formula; method; density ρ [g/cc]; decomposition energy (negative if stable) [meV atom⁻¹]; density of states at the Fermi energy [per eV per atom]
half-Heusler NiZnSb; PBEsol; 8.14; -2; 0.37